DFT results

crystal & symmetry & case & theory & remark & result & experiment \\
\hline
Ti$_{2}$PtCuAl$_{4}$ & No. 38 & - & PET-MAD-S 1.6 (machine-learned potential) & - & lowest zone-center optical phonon frequency (negative if imaginary) 108.1 cm-1 & - \\
K$_{2}$TlInO$_{4}$ & No. 10 & - & DFT (PBEsol) & doubtful & orientationally averaged effective hole mass (harmonic average) 1.333 m_e & - \\
KRbRuO2Cl4 & I-4m2 & - & DFT (r2SCAN) & - & volume per atom 24.9 Å^3/atom & - \\
LaCuSi$_{3}$ & No. 107 & - & DFT (PBEsol) & - & formation energy from the elements -0.50 eV atom⁻¹ & - \\
YPdP & No. 194 & (0001) biaxial strain, ε = +2% & DFT (r2SCAN) & without LO-TO splitting & highest-frequency Γ mode without LO–TO splitting 280 cm-1 & - \\
BaYZn$_{4}$ & No. 71 & fixed CaYZn$_{4}$ cell & HISS & - & calculated E$_{gap}$ 0.00 eV & - \\
Nb4CuIn & I422 & - & DFT (PBEsol) & - & DOS near E$_{F}$ (about ±0.4 eV) 0.911 states/eV per atom & - \\
ordered Cd$_{0.625}$Hg$_{0.375}$S & No. 156 & - & PET-MAD-S 1.6+D3(BJ) (machine-learned potential) & - & polycrystalline shear modulus in the Voigt-Reuss-Hill approximation 13.02 GPa; polycrystalline Young's modulus (Hill) 36.46 GPa; C11 80.28 GPa; C12 55.56 GPa; C13 46.30 GPa; C33 90.45 GPa & - \\
K$_{2}$NaIrH$_{6}$ & No. 225 & - & DFT (LDA) & - & static relative permittivity 8.1 & - \\
chalcopyrite CuGaS$_{2}$ & No. 122 & (001) biaxial strain, ε = -1.5% & hybrid DFT (HSE06) & - & calculated smallest valence-to-conduction band gap at the same k-point 2.206 eV; E$_{strained}$ − E$_{unstrained}$ 2.640 meV per atom; mean in-plane stress (negative in compression) -1.516 GPa & unstrained CuGaS2 (chalcopyrite, I-42d): band gap = 2.49 eV (direct) \\
ordered Ta$_{0.4}$Nb$_{0.6}$ & No. 69 & - & DFT (PBEsol) & - & formation energy from the elements 0.00 eV atom⁻¹ & - \\
Sc$_{2}$PN & No. 123 & at 1.5 GPa & DFT (r2SCAN) & - & lowest zone-center optical phonon frequency (negative if imaginary) -189.1 cm-1 & - \\
Zr2InAs & Cm & - & MACE-MPA-0 (machine-learned potential) & - & volume per atom 22.5 Å^3/atom & - \\
Cd$_{3}$Sn$_{2}$Te$_{5}$ & No. 12 & - & TASK & - & DOS near E$_{F}$ (about ±0.2 eV) 0.140 states/eV per atom & - \\
NiPt & No. 166 & (10$\bar{1}$0) biaxial strain, ε = +2.25% & PBEsol+SOC & - & magnetic moment per atom 0.47 Bohr magnetons per atom & unstrained NiPt (disordered, Fm-3m): saturation moment per atom = 0.25 μB (disordered, vibrating sample magnetometer) \\
CdWN2 & P63mc & - & PET-OMat-S (machine-learned potential) & - & compression modulus 175 GPa & - \\
ZnO & No. 186 & - & DFT (LDA) & without LO-TO splitting & highest-frequency Γ mode without LO–TO splitting 562 cm-1 & - \\
KGaSnS$_{4}$ & No. 82 & +1.5% (001) biaxial strain, out-of-plane dimension fixed & DFT (r2SCAN) & - & E$_{strained}$ − E$_{unstrained}$ 2.300 meV per atom; mean in-plane stress (negative in compression) 0.838 GPa & - \\
ZrSnO$_{4}$ & No. 65 & - & PBEsol on HSE06 bands + SOC & - & direction-averaged μ$_{e}$ at 300 K 177.6 cm²/Vs & - \\
pyrochlore Lu$_{2}$V$_{2}$O$_{7}$ & - & at 6 GPa & DFT (PBEsol) & without LO-TO splitting & highest-frequency Γ mode without LO–TO splitting 682 cm-1 & - \\
MgScSe$_{2}$ & No. 123 & - & DFT (r2SCAN) & - & calculated E$_{gap}$ 0.00 eV & - \\
Sc3Al2AgSe8 & R3m & - & DFT (PBEsol) & - & formation energy from the elements -1.19 eV atom⁻¹ & - \\
CrB-type ScSi & - & - & hybrid DFT (HSE06) & - & DOS near E$_{F}$ (about ±0.2 eV) 0.403 states/eV per atom; average v$_{F}$ 5.722 10⁵ m/s & - \\
AuTlSe$_{2}$ & No. 5 & - & DFT (PBEsol) & - & lowest zone-center optical phonon frequency (negative if imaginary) 25.13 cm-1 & - \\